Computed values

PdAl2 in Fm-3m by DFT (r2SCAN) => density of states within about 0.2 eV of the Fermi level 0.367 states/eV per atom, mean Fermi velocity 11.09 10⁵ m/s
ordered La$_{3}$InSn$_{0.5}$Ge$_{0.5}$ in No. 22 by DFT-PBEsol => density of states within about 0.2 eV of the Fermi level 0.835 states/eV per atom
Tl2CuCl2Br2 in I4/mmm, +2% biaxial strain in the (110) plane by DFT-PBEsol => density of states within about 0.2 eV of the Fermi level 0.476 states/eV per atom, energy relative to the unstrained cell 3.358 meV/atom, mean in-plane stress, positive in tension 1.054 GPa
Cr2 Ru1 in No. 227, at 4.5 GPa by MN12-SX => density of states within about 0.2 eV of the Fermi level 0.652 states/eV per atom
Ga3 O1 in No. 182 by DFT-PBEsol => density of states within about 0.2 eV of the Fermi level 0.194 states/eV per atom
Ta2Mo5 in R-3m by DFT-PBEsol => density of states within about 0.2 eV of the Fermi level 0.464 states/eV per atom
Al1 Cr1 Fe2 in No. 123 by DFT (r2SCAN) => density of states within about 0.2 eV of the Fermi level 0.987 states/eV per atom, mean Fermi velocity 2.160 10⁵ m/s
Co6 Ge1 V1 in No. 123, -1.5% biaxial strain in the (001) plane, other dimensions held by TASK (remark: doubtful) => density of states within about 0.2 eV of the Fermi level 1.088 states/eV per atom, spin polarisation near the Fermi level -66.26 %, largest spin moment on one atom 1.648 μB
Au1 Pd4 in No. 139 by hybrid DFT (HSE06) (remark: doubtful: it relaxed to a cell whose proportions differ from the given one's by over 8%) => density of states within about 0.2 eV of the Fermi level 0.895 states/eV per atom
Al3 Mo2 in No. 139, at 4.5 GPa by DFT-PBEsol => density of states within about 0.2 eV of the Fermi level 0.537 states/eV per atom
Hg1 Ir7 in No. 225, -1% biaxial strain in the (111) plane by DFT (r2SCAN) => density of states within about 0.2 eV of the Fermi level 0.950 states/eV per atom, energy relative to the unstrained cell 6.219 meV/atom, mean in-plane stress, positive in tension -6.827 GPa
Ba2PdNiSb2 in P-6m2 by WC => density of states within about 0.2 eV of the Fermi level 0.843 states/eV per atom, spin polarisation near the Fermi level -17.28 %, largest spin moment on one atom 0.273 μB
Pd7 Ta1 in No. 139 by AM05 => density of states within about 0.2 eV of the Fermi level 0.432 states/eV per atom
MoW2Al6 in C222 by hybrid DFT (HSE06) => density of states within about 0.2 eV of the Fermi level 0.522 states/eV per atom
Y2PdMn3Ga4 in P-4m2 by DFT (LDA) => density of states within about 0.2 eV of the Fermi level 0.891 states/eV per atom, spin polarisation near the Fermi level -24.05 %, largest spin moment on one atom 3.076 μB
C2 Hf3 in No. 164 by r2SCAN+SOC => density of states within about 0.2 eV of the Fermi level 0.540 states/eV per atom